First-principles data

crystal, symmetry, theory, remark, net magnetic moment μ [μB/atom]
monoclinic BiZnVO5, P21/c, r2SCAN+U, -, 0.00
FeSn15Te16, Fmm2, r2SCAN+rVV10, -, 0.00
orthorhombic LiIn(CN2)2, Pbcn, r2SCANh, -, 0.00
monoclinic Fe5O7, Cm, r2SCAN+U, -, 0.33
monoclinic Y6GaSe5, C2/m, r2SCANh, -, 0.00
rhombohedral Ba6ZnHf(BO3)6, R-3, r2SCAN, -, 0.00
tetragonal MgInGaO4, P4122, HSE06, -, 0.00
rhombohedral PrTh, R-3m, r2SCAN+D4, 4f moments left out, 0.00
orthorhombic Cu5Al5Pb2, Cmmm, r2SCAN, -, 0.00
orthorhombic Y5Ni2Te2, Cmcm, r2SCAN, -, 0.00
LaIr3Al2, P6/mmm, r2SCAN, -, 0.00
triclinic Mg2CdWO6, P-1, HSE06, -, 0.00
YBO3, P21/c, r2SCAN+rVV10, -, 0.00
tetragonal Cu16Fe7PdSn8Se32, I-42m, r2SCAN, the magnetic order is undecided, 0.16
orthorhombic Gd2SiO5, Pnma, r2SCAN, the magnetic order is undecided, 0.44
La4MgMo2O12, P-1, r2SCAN+U, -, 0.00
ZrCoNi, Imma, r2SCAN, -, 0.00
antifluorite Rb2O, -, HSE06, -, 0.00
rhombohedral GeAsTe3, R-3, r2SCAN+rVV10, -, 0.00
Li7Ti11O24, C2/m, r2SCAN, -, 0.00
monoclinic CuHgF5, C2/m, r2SCAN, -, 0.00
hexagonal BaIr3Ga2, P6/mmm, r2SCAN, -, 0.00
tetragonal Hf5Te4, I4/m, r2SCAN+rVV10, -, 0.00
CdAlBiTe, Pmm2, r2SCAN, -, 0.00